{"compound": "Fe5 O8", "space_group": "#53", "system": "double counting: following, bands: pbesol, kelvin: 600", "method": "PBEsol+DMFT at 600 K, paramagnetic", "paramagnetic DFT+DMFT gap [eV]": 1.0, "largest PM-state long-lived site magnetic moment along one axis calculated with DMFT [μB]": 4.68, "largest instantaneous local magnetic moment along one axis from DMFT [μB]": 4.71}
{"compound": "Al1 B3 Mn1 O7", "space_group": "#67", "system": "double counting: following, bands: pbesol, kelvin: 600", "method": "PBEsol+DMFT at 600 K, paramagnetic", "paramagnetic DFT+DMFT gap [eV]": 6.1, "largest PM-state long-lived site magnetic moment along one axis calculated with DMFT [μB]": 4.92, "largest instantaneous local magnetic moment along one axis from DMFT [μB]": 4.93}